face-centered cubic Pb(110) on top of orthorhombic HfGeTe$_{4}$(010) / r²SCAN+rVV10 (remark: this method failed a lab check: work of separation) / work of separation: 0.429 J/m²
cubic AlSb(110)/tetragonal SnO$_{2}$(110) heterointerface / r²SCAN+rVV10 with HSE06 band edges / valence offset (film less substrate): 2.42 eV / conduction offset (film less substrate): 1.12 eV